| Compound | Space group | System | Method | Remark | Result |
|---|---|---|---|---|---|
| SnHfS$_{2}$Te$_{2}$ | #156 | +1% uniaxial strain along [11-20] | HSE06+D3(BJ) | - | density of states N(E) averaged over approximately E$_{F}$ ± 0.2 eV 0.109 states/eV per atom; strain energy per atom 0.408 meV per atom; uniaxial stress (tension positive) 0.668 GPa |
| TiIrPt | P63/mmc | - | r²SCAN+rVV10 | - | density of states N(E) averaged over approximately E$_{F}$ ± 0.2 eV 0.576 states/eV per atom |
| Ga$_{2}$Zr$_{3}$Nb | #42 | - | SCAN | doubtful: the average over energy may be far from the value at the Fermi level itself, and can even change the other way | density of states N(E) averaged over approximately E$_{F}$ ± 0.2 eV 0.720 states/eV per atom |
| BaAs$_{3}$ | #12 | +1.6% biaxial strain in the (001) plane, other dimensions held | r2SCAN | - | density of states N(E) averaged over approximately E$_{F}$ ± 0.2 eV 0.042 states/eV per atom; strain energy per atom 4.281 meV per atom; direction-averaged in-plane stress σ$_{ip}$ (positive for tension) 1.490 GPa |
| Mo$_{4}$W$_{3}$Ta | #47 | -0.75% biaxial strain in the (100) plane | LAK | - | density of states N(E) averaged over approximately E$_{F}$ ± 0.2 eV 0.449 states/eV per atom |
| V$_{2}$TaSiC$_{4}$ | #156 | +2% biaxial strain in the (10-10) plane, other dimensions held | HSE06 | - | density of states N(E) averaged over approximately E$_{F}$ ± 0.2 eV 0.428 states/eV per atom; strain energy per atom 14.45 meV per atom; direction-averaged in-plane stress σ$_{ip}$ (positive for tension) 9.547 GPa |
| Ti3CuAl2 | P3m1 | - | HSE12s+SOC | - | density of states N(E) averaged over approximately E$_{F}$ ± 0.2 eV 0.839 states/eV per atom |
| SrMgGa4 | P-6m2 | - | HISS | - | density of states N(E) averaged over approximately E$_{F}$ ± 0.2 eV 0.198 states/eV per atom |